DFT results

- BeZnSi2As4 (I-4): GAM (remark: doubtful) electron band mass 0.25 m_0